First-principles data

With r2SCAN, we obtain for trigonal Ti3CrC2As2 in P3m1 an electrons per atom (filled shells, Ti 3d) of 2.8, a band centre from the Fermi level (filled shells, Ti 3d) of -2.79 eV, an electrons per atom (filled shells, Cr 3d) of 5.0, a band centre from the Fermi level (filled shells, Cr 3d) of -2.60 eV, an electrons per atom (filled shells, C 2p) of 3.4 and a band centre from the Fermi level (filled shells, C 2p) of -3.61 eV.

With r2SCAN, we obtain for monazite-type calcium selenate an electrons per atom (filled shells, Se 4p) of 1.4, a band centre from the valence band top (filled shells, Se 4p) of -5.20 eV, an electrons per atom (filled shells, O 2p) of 5.0 and a band centre from the valence band top (filled shells, O 2p) of -2.09 eV.

Calculations on tetragonal Sr2CuZn4Ge3 in P-4m2 with r2SCAN yield an electrons per atom (filled shells, Cu 3d) of 9.8, a band centre from the Fermi level (filled shells, Cu 3d) of -2.85 eV, an electrons per atom (filled shells, Zn 3d) of 10, a band centre from the Fermi level (filled shells, Zn 3d) of -7.62 eV, an electrons per atom (filled shells, Ge 4s) of 1.7 and a band centre from the Fermi level (filled shells, Ge 4s) of -8.71 eV.

With r2SCAN, we obtain for monoclinic Ta2NbMo2 in C2/m an electrons per atom (filled shells, Ta 5d) of 3.9, a band centre from the Fermi level (filled shells, Ta 5d) of -2.06 eV, an electrons per atom (filled shells, Nb 4d) of 4.2, a band centre from the Fermi level (filled shells, Nb 4d) of -2.06 eV, an electrons per atom (filled shells, Mo 4d) of 5.3 and a band centre from the Fermi level (filled shells, Mo 4d) of -2.10 eV.

With r2SCAN+rVV10, we obtain for monoclinic C19H10ClNO4 in Cc an electrons per atom (filled shells, C 2p) of 2.6, a band centre from the valence band top (filled shells, C 2p) of -5.52 eV, an electrons per atom (filled shells, H 1s) of 0.7, a band centre from the valence band top (filled shells, H 1s) of -6.42 eV, an electrons per atom (filled shells, O 2p) of 4.5 and a band centre from the valence band top (filled shells, O 2p) of -4.20 eV.

With r2SCAN, we obtain for tetragonal La6FeIn2 in I4/mmm an electrons per atom (filled shells, In 5s) of 1.2, a band centre from the Fermi level (filled shells, In 5s) of -4.93 eV, an electrons per atom (filled shells, In 5p) of 2.3 and a band centre from the Fermi level (filled shells, In 5p) of -0.93 eV.

With r2SCAN, we obtain for monoclinic Na2InAcF8 in P2/m an electrons per atom (filled shells, In 5s) of 0.5, a band centre from the valence band top (filled shells, In 5s) of -4.05 eV, an electrons per atom (filled shells, In 5p) of 0.5, a band centre from the valence band top (filled shells, In 5p) of -2.57 eV, an electrons per atom (filled shells, Ac 6d) of 0.8 and a band centre from the valence band top (filled shells, Ac 6d) of -2.31 eV.

Calculations on triclinic C13H21BrN2O in P-1 with r2SCAN+rVV10 yield an electrons per atom (filled shells, N 2p) of 3.2, a band centre from the valence band top (filled shells, N 2p) of -6.25 eV, an electrons per atom (filled shells, Br 4p) of 5.7 and a band centre from the valence band top (filled shells, Br 4p) of -0.18 eV.